First-principles data

[HSE06-D3(BJ)//r²SCAN+rVV10] Si(100)-2×1 with the dangling bond of every dimer atom saturated by one H, etch step H2O2(g) → H2O (near the surface, with no covalent bond to it) + O (on the site's own Si and its neighbour Si), with the surface's Si-Si parted (the first reaction of H2O2 near the Si-O back bond of (*O)(*Si)(*SiH)SiH; O inserted in one of its back bonds), 1.18 nm² supercell (remark: not checked against measurements): initial-state adsorption energy Ead (negative for binding) = -0.30 eV, product energy relative to the separated reactants = -5.65 eV
[rev-vdW-DF2//r²SCAN+rVV10] hydroxylated α-cristobalite SiO₂(101) with 4.9 single silanols per nm², reaction O-SiMe3* + Sn(NMe2)4 → O-Sn(NMe2)3* + SiMe3(NMe2) (inhibitor's displacement; following O-H* + SiMe3(NMe2) → O-SiMe3* + HNMe2; the grafted Si is bonded to one O of the surface), surface cell area 1.63 nm² (remark: not checked against measurements): pre-reaction adsorption energy, negative when bound = -1.24 eV, net reaction energy including product desorption, from separated reactants to separated products = -0.35 eV, best-site reaction energy including product desorption, from separated reactants to separated products (best of the sites found) = -0.44 eV, pre-desorption reaction energy, from separated reactants to adsorbed products = -0.03 eV